Calculated properties

| Compound | Symmetry | Case | Method | Vacuum work function [eV] |
|---|---|---|---|---|
| trigonal TiWN2 | #156 | (11-20) face, 6.1 Å thick | r²SCAN+D3(BJ) | 3.59 |